r²SCAN predicts that Ag1 O6 Sb1 Te1 (P-31c, #163) has an average LO phonon energy of 48 meV.
r²SCAN+U predicts that Ba2 Fe10 Ni1 O22 Sn2 (P-3m1, #164) has a one-dimensional r.m.s. amplitude of vibration of barium atoms at 298 K of 0.089 angstrom, a one-dimensional r.m.s. amplitude of vibration of nickel atoms at 298 K of 0.065 angstrom, a one-dimensional r.m.s. amplitude of vibration of iron atoms at 298 K of 0.066 angstrom, a one-dimensional r.m.s. amplitude of vibration of tin atoms at 298 K of 0.058 angstrom and a one-dimensional r.m.s. amplitude of vibration of oxygen atoms at 298 K of 0.078 angstrom.